Ga3InZn (Cm) / PET-OMAD-S (machine-learned potential) / formation energy per atom 0.02 eV atom⁻¹